* interstitial O near SiO<sub>2</sub> on Si-strained Si<sub>0.5</sub>Ge<sub>0.5</sub>(001), d = 0.3 Å from interface 1 into a-SiO<sub>2</sub>, bonding: 2 Si (q = 0), 2 Si (q = -2): HISS (remark: one site in one model; a metastable level in HSE06; its rebonding leaves an atom further out short of a bond; the same calculation in HSE06 missed its lab check) E(-1/-2) − E<sub>V</sub>, with E<sub>V</sub> of Si<sub>0.5</sub>Ge<sub>0.5</sub> 0.97 eV